Relaxed structures from a DFT study of these cases:
- the reaction Pd* + Cl* + HBr(g) → PdBr* + HCl(g) at a top Pd atom (originally bonded to 4 Cl) on α-PdCl2(110)
- the reaction PdBr* + Cl* → Pd vacancy + PdClBr(g) at a top Pd atom (originally bonded to 4 Cl) on α-PdCl2(110)
- the reaction Pd* + 2 Cl* → Pd vacancy + PdCl2(g) at a top Pd atom (originally bonded to 4 Cl) on α-PdCl2(110)
- the reaction Pd* + 2 Cl* + HBr(g) → Pd vacancy + PdClBr(g) + HCl(g) at a top Pd atom (originally bonded to 4 Cl) on α-PdCl2(110)
- the vacancy left by removing a top Pd atom (originally bonded to 4 Cl) and 2 Cl on α-PdCl2(110)
- the etch reaction PdCl2(s) + HBr(g) → PdClBr(g) + HCl(g) of bulk PdCl2 (Pnnm)
- a top Pd atom (originally bonded to 4 Cl) carrying 1 Br (the surface has 1 Cl fewer) on α-PdCl2(110)

They can include metastable forms and reference structures, such as a clean host or a free molecule. Learned potentials proposed many of the starting structures, and made any amorphous part.

A slab (1 Br, 47 Cl and 24 Pd atoms), relaxed in r2SCAN+rVV10 with the first 20 atoms held:
72
Lattice="13.2985 0 0 6.4494 11.6299 0 0 0 30" pbc="T T F"
Cl 9.604 1.729 6
Cl 7.892 4.637 6
Cl 6.179 7.544 6
Cl 17.766 10.452 6
Cl 6.134 1.641 6.928
Cl 4.422 4.548 6.93
Cl 16.008 7.456 6.928
Cl 14.296 10.364 6.93
Pd 11.44 0.853 7.105
Pd 3.921 2.296 7.088
Pd 9.727 3.76 7.105
Pd 15.507 5.203 7.088
Pd 8.015 6.668 7.105
Pd 13.795 8.111 7.088
Pd 6.303 9.575 7.104
Pd 12.083 11.018 7.088
Cl 3.413 0.039 7.16
Cl 1.701 2.946 7.162
Cl 13.287 5.854 7.16
Cl 11.575 8.761 7.162
Cl 11.596 2.902 8.161
Cl 9.885 5.811 8.159
Cl 8.172 8.718 8.159
Cl 6.459 11.625 8.16
Cl 8.543 1.101 9.506
Cl 6.832 4.01 9.502
Cl 5.119 6.917 9.501
Cl 16.705 9.825 9.505
Cl 5.106 1.036 10.417
Cl 14.981 6.85 10.417
Cl 13.269 9.759 10.448
Cl 3.396 3.944 10.465
Pd 10.4 0.238 10.586
Pd 2.892 1.689 10.586
Pd 8.689 3.146 10.581
Pd 14.478 4.597 10.586
Pd 6.977 6.054 10.579
Pd 12.767 7.503 10.577
Pd 5.265 8.959 10.581
Pd 11.053 10.412 10.577
Cl 12.261 5.249 10.703
Cl 10.552 8.159 10.736
Cl 8.837 11.064 10.702
Cl 13.977 2.344 10.754
Cl 10.544 2.283 11.664
Cl 8.835 5.192 11.657
Cl 7.126 8.097 11.657
Cl 18.708 11.001 11.663
Cl 7.494 0.482 12.969
Cl 5.781 3.391 12.963
Cl 4.069 6.297 12.963
Cl 15.655 9.207 12.969
Cl 4.13 0.442 13.945
Cl 13.989 6.284 13.946
Pd 5.916 5.427 14.045
Cl 12.29 9.182 14.029
Pd 1.896 1.069 14.112
Pd 7.622 2.519 14.053
Cl 2.365 3.336 14.08
Pd 13.454 4.026 14.113
Pd 11.771 6.929 14.079
Pd 17.497 8.329 14.053
Pd 10.068 9.819 14.078
Pd 15.777 11.236 14.066
Cl 11.244 4.685 14.216
Cl 7.85 10.446 14.214
Cl 9.56 7.573 14.286
Br 12.869 1.691 14.398
Cl 9.407 1.615 15.215
Cl 7.724 4.537 15.182
Cl 6.013 7.441 15.182
Cl 17.574 10.33 15.213

A molecule (1 Br, 1 Cl and 1 Pd atoms, net moment 2 μB), relaxed in r2SCAN+rVV10:
3
pbc="F F F"
Pd -0.018 -0.034 -0.001
Cl -0.967 -1.977 -0.323
Br 0.984 2.011 0.325

A molecule (1 Br, 1 Cl and 1 Pd atoms), relaxed in r2SCAN+rVV10:
3
pbc="F F F"
Pd -0.097 0.668 -0.701
Cl 0.107 0.956 1.436
Br -0.01 -1.624 -0.735
